DFT results

Q: What does RPBE//r2SCAN+rVV10 give for the etch step HCl(g) → Cl (on 1 Ga) + H (on 1 OH) (HCl splitting its H-Cl bond, starting over Ga and O) on hydroxylated β-Ga2O3(010), with 5.8 terminal OH and 5.8 bridging OH per nm² (1.37 nm² cell) (remark: not checked against measurements)?
A: The adsorption energy E_ads before reaction (negative = exothermic) is 0.20 eV, the ΔE_rxn from isolated reactants to product is -0.25 eV and the energy of the same dissociation (from the separated reactants to its lowest product found, which may be bonded otherwise than in the equation) is -0.46 eV.